Calculated properties

optB88-vdW//r2SCAN+rVV10 gives the reaction O-H* + SiMe2(NMe2)2 → O-SiMe2(NMe2)* + HNMe2 (SiMe2(NMe2)2 = bis(dimethylamino)dimethylsilane) on amorphous Al2O3 film surface with an areal OH density of 7.2/nm² (1.11 nm² supercell) (remark: r2SCAN+rVV10 missed its lab check on barriers; a higher saddle may lie on the way; one patch of a glass that a learned potential made; the slab has a lower form) a transition-state energy relative to the adsorbed state of 0.89 eV and a ΔETS (vs. separated reactants) of -0.68 eV.

r2SCAN+rVV10 predicts that a free-standing (001) slab of antipolar orthorhombic (Pbca) Hf0.5Zr0.5O2 with 6 cation layers (layered order with alternate Hf and Zr planes, 10.0 × 5.2 × 5.1 Å reference cell for indices, +1.5% biaxial lattice strain, no surface passivation) (remark: not checked against measurements) has an average metal–oxygen bond distance for surface O bonded to 2 cations of 1.97 Å, a mean Bader charge qB of μ_2-O at the surface of -1.23 e, an average metal–oxygen bond distance for surface O bonded to 3 cations of 2.14 Å, a mean Bader charge qB of μ_3-O at the surface of -1.34 e, an average metal–oxygen bond distance for surface O bonded to 4 cations of 2.25 Å and a mean Bader charge qB of μ_4-O at the surface of -1.39 e.

transition-state theory on ωB97M-V//r2SCAN+rVV10 gives the reaction Cl* + GeH4 → H* + GeH3Cl on Si(100) (2×1) reconstructed surface with every dimer atom capped by one Cl (cell footprint 1.18 nm², gas pressure set to 10 Pa) (remark: r2SCAN+rVV10 missed its lab check on sticking probabilities) a log10 of net reaction events per site per second at 150 °C, disregarding competing reactions of -17.2, a log10 of net reaction events per site per second at 250 °C, disregarding competing reactions of -13.5, a log10 of net reaction events per site per second at 350 °C, disregarding competing reactions of -11.0 and a log10 of net reaction events per site per second at 450 °C, disregarding competing reactions of -9.2.

ωB97M-V//ωB97X-D3(BJ) gives the gas-phase ion-pair dissociation e⁻ + FeS2 → FeS⁺ + S⁻ + e⁻ (remark: not checked against measurements; a ground state's spin is unsure; spin-contaminated) a reaction threshold energy from thermochemistry at 0 K of 8.97 eV.

G₀W₀@r2SCAN + r2SCAN relaxation energies predicts that As on F's site in rhombohedral YOF (space group R-3m) (remark: the host's gap may be too narrow; not converged with the cell's size; not checked against measurements) has a (+/2+) thermodynamic transition level above the valence band edge of 3.58 eV, a (0/+) thermodynamic transition level above the valence band edge of 3.88 eV, a (-/0) thermodynamic transition level above the valence band edge of 4.47 eV and a (2-/-) thermodynamic transition level above the valence band edge of 4.82 eV.

HSE06-D3//r2SCAN+rVV10 predicts that SiI4(ads) on β-Si3N4(0001), surface termination 6.0 NH2/nm² + 6.0 NH/nm² (molecular adsorption, coverage 0.67 nm⁻²) (remark: not checked against measurements) has a ΔE_ads (negative means binding) of -0.76 eV.

harmonic transition-state theory on RPBE//rev-vdW-DF2 gives the reaction Mo((CH3)3CN)(N(CH3)2)2* → Mo(N(CH3)2)2* + (CH3)3CN* on Si-terminated Mo3Si(110) a log10 of the forward rate constant in s⁻¹ at 200 °C of -1.1, a log10 of the forward rate constant in s⁻¹ at 300 °C of 1.3, a log10 of the forward rate constant in s⁻¹ at 400 °C of 3.0 and a log10 of the backward rate constant in site⁻¹ s⁻¹ at 300 °C and unit coverages of -2.9.

ωB97M-V/SMD//B3LYP-D4 with no outer waters gives the aqueous species CeF(H2O)7³⁺ (square-antiprismatic geometry, singlet state) an IAO net charge q(Ce) of 1.58 e, a partial charge of the coordinated fluorine atom in the intrinsic atomic orbital basis of -0.34 e, an average IAO charge per water ligand of 0.25 e and a max q_IAO(H) of 0.445 e.

r2SCAN ΔSCF on r2SCAN+rVV10 geometries predicts that a C atom (bonded to 3 H and N; one of 3 alike) of intact adsorbed NMe3 on Ir(111) with one fcc-bound O atom per four top-layer Ir atoms (2×2 periodicity) (adsorbed at a surface density of 0.98 × 10¹⁴ per cm²) (remark: not checked against measurements) has a core-level C 1s binding-energy shift (relative to C bonded to 3 H and N in gaseous NMe3, after adding the adsorbate-free surface's work function) of -0.51 eV, an initial-state part of the C 1s shift (relative to C bonded to 3 H and N in gaseous NMe3, after adding the adsorbate-free surface's work function) of 1.68 eV and a final-state (screening) part of the C 1s shift (relative to C bonded to 3 H and N in gaseous NMe3, after adding the adsorbate-free surface's work function) of -2.19 eV.

r2SCAN meta-GGA gives Ni-for-Al substitution at the (101)[010] symmetric tilt grain boundary in the θ phase CuAl2 (1 solute atom per 0.92 nm²) (remark: not checked against measurements; a lower structure of the clean boundary exists) a change in ideal work of separation per segregant atom, Rice-Wang thermodynamic model, segregant remaining at its as-fractured site (negative if embrittling) of 0.81 eV, a W_sep(segregated) − W_sep(clean), as-cleaved solute position of 0.14 J/m² and a surface segregation energy from a substitutional site in bulk CuAl2, solute left at its as-cleaved site (negative if bound) of -0.04 eV.

HSE06 hybrid DFT gives (CO)_Te in free-standing monolayer 2H-MoTe2 a favored charge state with the Fermi energy at the gap centre of 0.00 e, a highest stable charge state of 0.00 e and a minimum stable defect charge q_min of -1 e.

r2SCAN meta-GGA predicts that the face-centred cubic Rh(111) / Cl / face-centred cubic Rh(111) stack with Cl at 7.1 × 10¹⁴ cm⁻² (sequence given from the bottom, parallel close-packed rows, twinned leads) (remark: an idealized interface) has a net Bader charge of the Cl normalized to interface area of -2.9 e/nm².

PBEsol ΔSCF on r2SCAN+rVV10 geometries gives an O atom (in CO; bonded to C) of the adsorbed product of the step Ru(dmbd)(CO)3 → Ru(dmbd)(CO)2* + CO* (dmbd = 2,3-dimethylbutadiene) on bare Co(0001) (coverage 1.19 per nm²) (remark: not checked against measurements; the product may have lower forms) a ΔBE(O 1s) vs. O bonded to C in Ru(dmbd)(CO)3(g) (adsorbate-free surface work function added) of -3.25 eV.

r2SCAN+rVV10 gives polar orthorhombic HfO2 (space group 29) with cation-site Mg at 3.12% and compensating O vacancies on 1.56% of the O sublattice (biaxially strained (+1%) (111) film, single Hf31MgO63 SQS, coherent polarization reversal through the tetragonal structure) (remark: the tetragonal structure is distorted) an anion switching displacement relative to the cations (mean) of 0.524 Å and a path-averaged Z* per anion of -1.94 e.

r2SCAN meta-GGA gives interstitial F in diamond-cubic Ge (space group Fd-3m) (at the measured lattice, charge +1, C2 symmetry, local vibrational mode: the only one, an asymmetric Ge-F-Ge stretch) a ν_harm of 512 cm-1 and a harmonic wavenumber for a supercell of 64 lattice sites with single-k-point sampling of 507 cm-1.

LAK on r2SCAN geometries gives an O atom (bonded to 2 In and 1 Ga; 2.65 Å from the defect) at interstitial H (charge -1; as a hydroxyl; nearest metals Ga at 2.4 Å, In at 2.7 Å, In at 2.7 Å, In at 2.8 Å and In at 2.8 Å) in amorphous mixed oxide of indium, gallium and zinc in the atomic proportions 2:1:1 (remark: such values missed their lab check; a learned potential made the glass; metals trap two of the electrons, and in HSE06 such forms are almost never as stable as charge +1) a ¹⁷O quadrupolar coupling constant C_Q of 4.74 MHz.

B2GP-PLYP-D3(BJ)//ωB97X-D3(BJ) predicts that the gas-phase ion-pair formation e⁻ + TiF4(NCMe) → TiF3(NCMe)⁺ + F⁻ + e⁻ (NCMe: acetonitrile) (remark: not checked against measurements) has a reaction threshold energy from thermochemistry at 0 K of 8.84 eV.

CCSD(T)//ωB97X-D3(BJ) gives the reaction Ga(NH2)(g) + e⁻ → Ga⁻(g) + NH2(g) (remark: not checked against measurements; an atom's spin-orbit lowering may be too small) a reaction threshold energy from thermochemistry at 0 K of 3.44 eV.

transition-state theory on optB88-vdW//r2SCAN+rVV10 predicts that the reaction [C6H17N2Si]* + HfCpCl3 → Cl* + [C6H17N2Si]Hf(C5H5)Cl2* (HfCpCl3 = trichloro(cyclopentadienyl)hafnium) at a full inhibitor layer of bis(dimethylamino)dimethylsilane (bound by SiMe2(NMe2)2 → SiC6H17N2* + ½ H2; 1.9 per nm²) on bare Ru(0001) slab (cell footprint 1.57 nm², gas pressure set to 10 Pa) (remark: not checked against measurements; from a constrained structure, not a true saddle; the product can fall back, so it assumes a further step that takes 1 s; with estimated vibrations) has a log10 of net reaction events per site per second at 150 °C, disregarding competing reactions of -9.3, a log10 of net reaction events per site per second at 250 °C, disregarding competing reactions of -10.3 and a log10 of net reaction events per site per second at 350 °C, disregarding competing reactions of -11.0.

transition-state theory on r2SCAN+rVV10 predicts that the reaction OH* + PhCOOH → C7H5O2* + H2O (PhCOOH = benzoic acid) on amorphous SiO2 with 4.1 OH per nm² (1.45 nm² cell, gas at 10 Pa) (remark: this method missed its lab check on sticking probabilities; an unconfirmed saddle; one patch of a glass that a learned potential made; the slab has a lower form; with estimated vibrations) has an Arrhenius activation energy Ea with the adsorbed state as initial state, T = 250 °C of 1.20 eV, a log10(A / s⁻¹) for the reaction from the adsorbed state at 250 °C of 14.5, a decadic logarithm of the rate coefficient in s⁻¹ for reaction out of the adsorbed state at 250 °C of 2.9, a log10 of the backward rate constant (s⁻¹) at 250 °C of 6.7 and a log10 of the reaction probability at 250 °C of -3.2.

PBE0-D3(BJ)/SMD//B3LYP-D4 with 12 explicit outer waters predicts that the ligand-exchange equilibrium [WO2F2(H2O)2] + HF ⇌ [WOF3(OH)(H2O)] + H2O in water (remark: not checked against measurements, and ωB97M-V/SMD's mean absolute error on binding constants is 1.8 log units) has a log K value for the reaction at 25 °C of -0.4.

r2SCAN meta-GGA gives an additional C atom in a-TiSi (averaged over structural models) (remark: not checked against measurements; a learned potential made the glass) a zero-point correction to the activation energy of diffusion of -0.03 eV.

ωB97M(2)//PBE0-D3(BJ) predicts that the gas-phase reaction SeH(SiMe3) → Se + SiHMe3 (remark: not checked against measurements) has a reaction enthalpy at 298 K of 267.9 kJ/mol.

RPBE + Boltzmann transport predicts that CaCu2Si2 (space group I4/mmm) (remark: the same calculation in r2SCAN missed its lab check) has an a-axis phonon-limited resistivity at 373 K of 13.8 μΩ cm, a c-axis phonon-limited resistivity at 373 K of 9.32 μΩ cm and a direction-averaged phonon-limited resistivity at 373 K of 11.9 μΩ cm.